DFT results

r²SCAN run on Ru6Si5Ti (Cmmm) finished: formation energy = -0.7 eV/atom
OFR2 run on CdLi9Mg2O3 (P-3m1) (remark: doubtful: it includes the strain energy of another functional's geometry) finished: formation energy = -0.8 eV/atom
TM run on Pd4Sc3Zn2 (C2/m) (remark: doubtful: the cell isn't fully relaxed) finished: formation energy = -0.7 eV/atom
vdW-DF2 run on BaO6W2 (P-31m) finished: formation energy = -2.6 eV/atom
LDA run on AsGa6NP4 (P3m1) (remark: doubtful: it includes the strain energy of another functional's geometry) finished: formation energy = -0.3 eV/atom
r2SCAN+rVV10 run on SnTe8Ti2Zr (P2) (remark: doubtful: it includes the strain energy of another functional's geometry) finished: formation energy = -0.7 eV/atom
SevenNet-l3i5 (machine-learned potential) run on B4BiP3 (Amm2) finished: formation energy = 0.0 eV/atom
r²SCAN run on PbS7SeZn7 (P3m1) finished: formation energy = -0.9 eV/atom